[DFT-r2SCAN] Co2 Fe1 Mn2 Ni7 (space group Pm): mean nearest-neighbour (NN) distance of manganese for a coordination number of 12 = 2.516 Å, mean nearest-neighbour (NN) distance of iron for a coordination number of 12 = 2.494 Å
[DFT-PBEsol] Al1 As1 In1 Sb1 (space group R3m), (11-20) face, d_slab = 7.8 Å: computed band gap Eg = 0.0 eV